Calculated properties

trigonal Sn4NbS6Se4 (P3m1), Te replacing Se (Te_{Se}) (site 3 of 4), on 1 of 12 sublattice sites by r2SCAN+D3(BJ) (remark: doubtful: the cells may differ in a second way, such as a distortion that only some of them made, so their differences needn't come from the stated change) → density of states within about 0.4 eV of the Fermi energy 0.176 states/eV per atom
hexagonal MoW2TaSe8 (P-6m2), neutral Li interstitial defect (Li_{i}), 36-atom host supercell by r²SCAN → density of states within about 0.4 eV of the Fermi energy 0.352 states/eV per atom
rhombohedral SnRh3Sr2 (R-3m) by GGA-PBEsol → density of states within about 0.4 eV of the Fermi energy 0.657 states/eV per atom
rock-salt zirconium mononitride (Fm-3m) by r2SCAN+SOC → density of states within about 0.4 eV of the Fermi energy 0.308 states/eV per atom